the reaction CNH* → CN* + H* on Co/Si-terminated CoSi2(110) by harmonic transition-state theory on RPBE//rev-vdW-DF2 => log10 of the forward rate coefficient in s⁻¹ at 200 °C 3.4, log10 of the forward rate coefficient in s⁻¹ at 300 °C 4.9, log10 of the forward rate coefficient in s⁻¹ at 400 °C 6.0, common logarithm of the rate constant of the back reaction in s⁻¹ per site, at 300 °C and unit coverages 9.5
non-crystalline HfO2 carrying 6.7 OH per nm² of surface, O atom (bonded to H and O, and to Hf of the surface; donating an H bond to O) of intact adsorbed H2O2, at a coverage of 0.84/nm² by PBEsol ΔSCF on r2SCAN+rVV10 geometries (remark: not checked against measurements; one small patch, and a learned potential made the glass; less sure, as electrons probably drifted into a level that the hole pulls down) => O 1s binding energy shift relative to the O atom bonded to H and O in gas-phase H2O2 -2.74 eV
Co (P63/mmc), cleavage through a sheet of Y on Co sites in the (0001) plane, 4.78 Y per nm² or 1 per 4 primitive cells of the plane, neutral cell, cut between atomic planes 1.98 Å apart by DFT (PBEsol) (remark: not checked against measurements) => energy per unit cross-sectional area to cleave into two relaxed surfaces 2.67 J m⁻²
model SiOCH: methylated a-SiO2, 2.8 Si-CH3 nm⁻², 1.4 OH nm⁻², tricarbonyl(trimethylenemethane)ruthenium adsorbed on a full inhibitor layer of 1,3-dimethylimidazol-2-ylidene (bound by IMe + H* → C5H9N2*; 0.7 per nm²), 1.45 nm² periodic slab model by transition-state theory on r2SCAN+rVV10 (remark: not checked against measurements; one patch of a glass that a learned potential made; the slab may have a lower form; with estimated vibrations) => log10 k_des (k_des in s⁻¹) for desorption of the intact molecule at 150 °C 12.3